Simulation summary

Task: estimate the optB86b-vdW on r²SCAN geometries result for antimony impurity atoms dissolved in Ti (P6_3/mmc, No. 194) (remark: the same calculation in r2SCAN missed its lab check on differences between solutes).
Answer: activation energy for vacancy-mediated diffusion at equilibrium, referenced to the most stable site 2.57 eV

Task: estimate the RPBE on r²SCAN geometries result for scandium impurity atoms dissolved in Os (P6_3/mmc, No. 194) (remark: the same calculation in r2SCAN missed its lab check on differences between solutes).
Answer: activation energy for vacancy-mediated diffusion at equilibrium, referenced to the most stable site 5.61 eV

Task: estimate the RPBE on r²SCAN geometries result for cobalt impurity atoms dissolved in Al (Fm-3m, No. 225) (remark: the same calculation in r2SCAN missed its lab check on differences between solutes).
Answer: activation energy for vacancy-mediated diffusion at equilibrium, referenced to the most stable site 1.84 eV

Q: What does PBEsol on r²SCAN geometries give for beryllium impurity atoms dissolved in Rh (Fm-3m, No. 225) (remark: the same calculation in r2SCAN missed its lab check on differences between solutes)?
A: The activation energy for vacancy-mediated diffusion at equilibrium, referenced to the most stable site is 3.51 eV.